First-principles data

Formula  System  Theory  Remark  Result
a-SiO₂ (4.1 OH/nm²)  etch step (*O)SiF3 + NH3(g) → *OH + SiF3(NH2)(g) (NH3 breaking the last Si-O back bond; once the site has reacted with 2 HF), initial coordination shell of the reacting Si: 3 F at 1.56, 1.57 and 1.57 Å plus 1 O at 1.60 Å, scissile bond 1.60 Å, supercell area 1.45 nm²  r2SCAN+rVV10  one patch of a glass that a learned potential made; one site of one small amorphous model; the surface is metastable, as it has a lower form  slab HOMO energy vs. vacuum after reaction, with any gas-phase product removed -8.00 eV; lowest unoccupied eigenvalue of the reacted slab, referenced to the vacuum level, with no gas-phase products present -1.54 eV; Δμ per cell along the outward normal (final minus initial surface, any gaseous product removed) 0.16 e Å
Si(100)-(2×1), with one Cl on each dimer atom  etch step (*Ge)(*Si)(*SiCl)SiCl + HCl(g) → (*Si)(*SiCl)SiCl2 + *GeH (HCl breaking the Si-Ge back bond; Ge in place of one of the site's Si neighbours), 1.18 nm² cell  r2SCAN+rVV10  its k-points omit Γ, so the gap may be too wide  energy of the highest occupied state of the initial slab, referenced to vacuum -6.18 eV; E_LUMO − E_vac of the slab before reaction -4.68 eV
β-Si₃N₄(0001) with 6.0 × 10¹⁴ NH₂/cm² and 6.0 × 10¹⁴ NH/cm²  etch step (*N)2(*NH)Ti(NH2) + HCl(g) → (*N)2(*NH)TiCl + NH3(g) (HCl replacing NH2; Ti in place of the reacting Si atom), 1.50 nm² supercell  r2SCAN+rVV10  -  energy of the highest occupied state of the initial slab, referenced to vacuum -4.27 eV; E_LUMO − E_vac of the slab before reaction -1.27 eV; slab HOMO energy vs. vacuum after reaction, with any gas-phase product removed -4.72 eV; lowest unoccupied eigenvalue of the reacted slab, referenced to the vacuum level, with no gas-phase products present -1.93 eV
H-terminated Ge(111) (one H per surface Ge atom)  etch step (*Ge)3GeH + H2O(g) → (*Ge)3Ge(OH) + H2(g) (H2O replacing H), 1.25 nm² supercell  r2SCAN+rVV10  its k-points omit Γ, so the gap may be too wide  energy of the highest occupied state of the initial slab, referenced to vacuum -4.69 eV; E_LUMO − E_vac of the slab before reaction -3.21 eV; slab HOMO energy vs. vacuum after reaction, with any gas-phase product removed -4.75 eV